When an O atom (bonded to 2 Ga at 1.90 to 1.94 Å, 1 In at 2.17 Å and 1 Zn at 2.28 Å; 2.9 Å from the defect's centre; 1.7 Å into the amorphous InGaZnO4 from the interface) at an O vacancy with added N (charge -1; 2.2 Å into the amorphous InGaZnO4 from the interface) in a stack of amorphous SiO2 on amorphous InGaZnO4 (model 2) is calculated with HSE06 (remark: one small model of the interface; includes a wider rearrangement of the stack), the O IAO charge (ground state) is -0.87 e.
When an O atom (bonded to 1 Si at 1.62 Å and 1 Hf at 2.06 Å with an angle of 137°; 2.1 Å from the defect's centre; 0.3 Å into the amorphous HfO2 from the SiO2/HfO2 interface nearest the channel's upper face) at an O vacancy (charge +2; 0.9 Å into the amorphous HfO2 from the SiO2/HfO2 interface nearest the channel's upper face) in a stack of HfO2/SiO2 gate stack on Si(110) is calculated with HSE06 (remark: one small model of the interface; includes a wider rearrangement of the stack), the O IAO charge (ground state) is -0.88 e.
We ran HSE06 on an added O atom (bonded to 2 Al at 1.78 to 1.84 Å and 1 In at 2.12 Å; 0.3 Å into the amorphous Al2O3 from the interface) at interstitial O (charge -2; 0.3 Å into the amorphous Al2O3 from the interface) in a stack of amorphous Al2O3 on amorphous InGaZn4O7 (remark: one small model of the interface; includes a wider rearrangement of the stack; atoms move off their sites) and found that its O IAO charge (ground state) is -0.89 e.
We ran HSE06 on an O atom (bonded to 1 Cl at 1.62 Å and 1 Al at 1.80 Å with an angle of 125°; bonded to the added Cl; 1.5 Å into the amorphous Al2SiO5 from the interface at the Ga face (0001) of GaN) at a Ga dangling bond (backed by three N) with added Cl (charge +2; at the interface at the Ga face (0001) of GaN) in a stack of Al2SiO5 on GaN(0001) (remark: one small model of the interface; includes a wider rearrangement of the stack; atoms move off their sites) and found that its O IAO charge (ground state) is -0.69 e.
When an O atom (bonded to 2 Si at 1.65 to 1.66 Å with an angle of 144°; 6.9 Å from the defect's centre; 0.1 Å into the Si from the Si/SiO2 interface at the channel's upper face) at interstitial H (charge -1; 2.7 Å into the amorphous SiO2 from the SiO2/ZrO2 interface nearest the channel's upper face) in a stack of ZrO2/SiO2 on Si(001) is calculated with HSE06 (remark: one small model of the interface), the O IAO charge (ground state) is -0.89 e.
When an O atom (bonded to 2 Al at 1.85 to 2.01 Å and 2 In at 2.24 to 2.37 Å; 1.9 Å from the defect's centre; 0.4 Å into the amorphous Al2O3 from the interface) at an O vacancy (charge +2; 0.1 Å into the amorphous Al2O3 from the interface) in a stack of a-Al2O3/bixbyite In2O3(001) is calculated with HSE06 (remark: one small model of the interface; includes a wider rearrangement of the stack), the O IAO charge (ground state) is -0.82 e.
When an O atom (bonded to 1 Al at 1.76 Å and 2 Zr at 2.00 to 2.39 Å; 2.1 Å from the defect's centre; 0.4 Å into the amorphous ZrO2 from the interface) at an O vacancy (charge +1; spin moment 1 μB; 0.5 Å into the amorphous Al2O3 from the interface) in a stack of amorphous ZrO2 on amorphous Al2O3 is calculated with HSE06 (remark: one small model of the interface), the O IAO charge (ground state) is -0.82 e.